First-principles data

According to DFT (r2SCAN), Rh₂PtSb in Immm has an imaginary part of the dielectric constant due to interband transitions at 0.5 eV of 44, an imaginary part of the dielectric constant due to interband transitions at 0.75 eV of 38, an imaginary part of the dielectric constant due to interband transitions at 1 eV of 34, an imaginary part of the dielectric constant due to interband transitions at 1.25 eV of 39, an imaginary part of the dielectric constant due to interband transitions at 1.5 eV of 36 and an imaginary part of the dielectric constant due to interband transitions at 2 eV of 25.
At the DFT (r2SCAN) level, LaRh₁₂B₆ in R3̄m shows an imaginary part of the dielectric constant due to interband transitions at 3 eV of 16 and an imaginary part of the dielectric constant due to interband transitions at 5 eV of 8.8.